| compound | space group | case | functional | remark | highest optical phonon frequency at Γ [cm-1] |
|---|---|---|---|---|---|
| orthorhombic Al1 Ga3 Ge2 Rb4 Si2 | Imm2 | - | PBEsol | without LO-TO splitting | 428 |
| rhombohedral Ga1 O3 V1 | R-3 | constrained to the VAlO3 lattice | r²SCAN | without LO-TO splitting | 766 |
| CsPbBr3 | R-3c | -3% biaxial strain in the (0001) plane | r²SCAN | without LO-TO splitting | 166 |
| rhombohedral Pb3 Se4 Sn1 | R-3m | under biaxial strain of -1% in the (0001) plane | r²SCAN | without LO-TO splitting | 159 |
| Al4PAs3 | I-42m | - | GFN1-xTB (tight binding) | without LO-TO splitting | 396 |
| hexagonal Cu2 Ni1 Sn2 | P-6m2 | strained +3.6% in shear between [1-100] and [0001] | HSE06 | without LO-TO splitting | 238 |
| Sr3LaFe4C4 | I4mm | - | PBEsol | without LO-TO splitting | 629 |
| tetragonal Ba1 Ca2 Li1 Sr1 | P4/mmm | - | PBEsol | without LO-TO splitting | 320 |
| cubic Ag1 Au4 Sn1 | F-43m | - | LDA | without LO-TO splitting | 252 |
| tetragonal C1 Si2 Ti6 | P4/mmm | - | PET-MAD-S 1.6 (machine-learned potential) | without LO-TO splitting | 771 |
| cubic In1 Mn2 Rh1 | F-43m | - | HSE06 | not the ground state; without LO-TO splitting | 228 |
| Mo2S2SeTe | Cm | -1% biaxial strain in the (100) plane | HSE06+D3(BJ) | without LO-TO splitting | 464 |
| rhombohedral Al1 Ga1 O2 | R-3m | under uniaxial strain of +2.4% in the [1-100] direction | HSE06 | without LO-TO splitting | 722 |
| KTlAg4Nb2S8 | Pm | - | PBEsol | without LO-TO splitting | 443 |
| tetragonal Cd1 Cu1 O1 S1 | P4/nmm | - | PBEsol | without LO-TO splitting | 577 |
| trigonal Br6 Cs1 Mg1 Sb1 | P312 | under 1.5 GPa | BEEF-vdW | without LO-TO splitting | 246 |